Calculated properties

When AmBaFeNaO6 (space group F-43m, No. 216) is calculated with r²SCAN+U, the average volume per atom is 14 Å³/atom.
We ran DFT-r2SCAN on FGaLa (space group R-3m, No. 166) and found that its average volume per atom is 21 Å³/atom.
When C2Rb2 (space group Pnma, No. 62) is calculated with DFT-r2SCAN, the average volume per atom is 27 Å³/atom.
We ran DFT-r2SCAN on AgAu4Zn8 (space group Pmm2) and found that its average volume per atom is 16 Å³/atom.
When Fe2I8In (space group Cm, No. 8) is calculated with r²SCAN+U+rVV10, the average volume per atom is 39 Å³/atom.
When C16H15NO3 (space group P-1, No. 2) is calculated with r²SCAN+rVV10, the average volume per atom is 9 Å³/atom.
We ran r²SCAN+rVV10 on Ag2Al2Se3Te (space group C2, No. 5) and found that its average volume per atom is 26 Å³/atom.
When CrCs2RhS4 (space group C2/c, No. 15) is calculated with r²SCAN+rVV10, the average volume per atom is 28 Å³/atom.
When CeCl6CsNa (space group P-31c, No. 163) is calculated with r²SCAN+rVV10, the average volume per atom is 36 Å³/atom.
When GaSr4Zn (space group P4/mmm, No. 123) is calculated with r²SCAN+rVV10, the average volume per atom is 37 Å³/atom.
We ran DFT-r2SCAN on Fr2TlInF6 (space group Fm-3m) and found that its average volume per atom is 22 Å³/atom.
When Ir5Ni2Rh2 (space group C2/m, No. 12) is calculated with DFT-r2SCAN, the average volume per atom is 13 Å³/atom.
When Li2Cu2Br5 (space group P-1) is calculated with r²SCAN+rVV10, the average volume per atom is 24 Å³/atom.
When HfSc4Zr3 (space group C2/m, No. 12) is calculated with DFT-r2SCAN, the average volume per atom is 24 Å³/atom.
We ran r²SCAN+U on LuNiF6 (space group C2/m) and found that its average volume per atom is 14 Å³/atom.
We ran DFT-r2SCAN on CaCo2Ge4La (space group Amm2, No. 38) and found that its average volume per atom is 19 Å³/atom.
We ran r²SCAN+rVV10 on RbK2Bi (space group P-6m2) and found that its average volume per atom is 46 Å³/atom.
When K3Np2PuSe6 (space group C2/m) is calculated with r²SCAN+rVV10, the average volume per atom is 30 Å³/atom.
When Al5HfPd2 (space group I4/mmm, No. 139) is calculated with DFT-r2SCAN, the average volume per atom is 16 Å³/atom.
When HgAl4O7 (space group C2/c) is calculated with DFT-r2SCAN, the average volume per atom is 12 Å³/atom.
When AuPt2Rh (space group P4/mmm, No. 123) is calculated with DFT-r2SCAN, the average volume per atom is 16 Å³/atom.
When Ag3Ca2La (space group Cmmm, No. 65) is calculated with DFT-r2SCAN, the average volume per atom is 26 Å³/atom.
We ran DFT-r2SCAN on AcGe2MnOs (space group I-4m2, No. 119) and found that its average volume per atom is 20 Å³/atom.
We ran DFT-r2SCAN on SrRhAg (space group Imma) and found that its average volume per atom is 21 Å³/atom.